Simulation summary

crystal  space group  method  remark  formation energy from the elements [eV/atom]  experimental value
Ba₂Ag₂In  Immm  r²SCAN+SOC  -  -0.4  -
HfV₃N₂  Amm2  r2SCAN meta-GGA  -  -1.0  -
Ge₄SiC₃  P3m1  OFR2  -  0.4  -
ScNiCuZn  F4̄3m  PET-OMat-S (machine-learned potential)  -  -0.3  -
AgPt3  Pmmm  rMS-RPBEl  doubtful: it includes the strain energy of another functional's geometry  0.1  -
Sc₅Co₄Cu  P4/mmm  rev-vdW-DF2  doubtful: it includes the strain energy of another functional's geometry  -0.4  -
TiTaRe2  Pmmm  GGA-PBEsol  -  -0.3  -
Sr6SnPbNF  F-43m  MS2  doubtful: it includes the strain energy of another functional's geometry  -1.2  -
Ta₂W₂Cu  I4/mmm  MS-B86bl  -  0.1  -
Hf₂TiVN₂  Pm  GGA-PBEsol  -  -1.2  -
full-Heusler MnRh₂Ti  -  HSE06 hybrid DFT  -  -0.9  -
Au₂MgSiS₄  Pmn2₁  PET-MAD-S 1.6 (machine-learned potential)  -  -0.7  -
CsMnSe₂  I4̄m2  vdW-DF-cx  doubtful: it includes the strain energy of another functional's geometry  -0.7  -
BiTeF  R3̄m  GGA-PBEsol  -  -1.1  -
Ba₂AgAs  Fm3̄m  RPA@r²SCAN  -  -0.8  -
NaLiCdSnTe4  I-4  r²SCAN+SOC  -  -0.7  -
BaAg₂SnO₄  I222  OFR2  -  -1.4  -
yttrium pyrosilicate (Y₂Si₂O₇)  Fd3̄m  r2SCAN meta-GGA  -  -3.4  -
BiSbSeTe₂  P2/m  optB88-vdW  -  -0.3  -
ordered HgS₀.₄Se₀.₄Te₀.₂  R3m  PET-OMat-S+D3(BJ) (machine-learned potential)  -  -0.1  -
BeZn2O3  Imm2  r2SCAN meta-GGA  -  -2.0  -
AlTi  Cmme  LAK  doubtful: it includes the strain energy of another functional's geometry  -0.2  AlTi (P4/mmm): formation enthalpy -75 kJ/mol (298 K)
indium monotelluride (InTe)  Pnnm  AM05  doubtful: it includes the strain energy of another functional's geometry  -0.3  InTe (I4/mcm): formation enthalpy -17.2 kcal/mol (298 K)
ordered Cs₀.₅RbNa₁.₅Sb  R3̄m  r2SCAN meta-GGA  -  -0.5  -